According to r2SCAN+U shifted to the HSE06 gap, Y2NiPdO6 (C2/m, #12) has a long-wavelength index of refraction of 2.45, an optical dielectric constant of 5.99, a refractive index at 589 nm of 2.63, a long-wavelength Δn of 0.082, a Δn(589 nm) of 0.093 and an Abbe value of 9.0.
According to DFT-r2SCAN, Sr2Pd21As6 (Fm-3m, #225) has an imaginary part of the dielectric constant due to interband transitions at 3 eV of 10 and an imaginary part of the dielectric constant due to interband transitions at 5 eV of 5.1.
At the DFT-r2SCAN level, Hf2VRh (P4/mmm, #123) (remark: metallic, and in good metals electrons carry most of the heat) shows a ratio of bulk to shear moduli (K/G) of 2.80, a speed of longitudinal sound waves of 4.21 km/s, a speed of sound (transverse waves) of 2.07 km/s, a mean sound velocity vm of 2.32 km/s, a characteristic Debye temperature Θ of 265 K and a κ_min of 0.68 W m⁻¹ K⁻¹.
At the r2SCAN+rVV10 level, Rb2USnSe4 (P2/m, #10) shows a mh* along b of 0.65 m₀.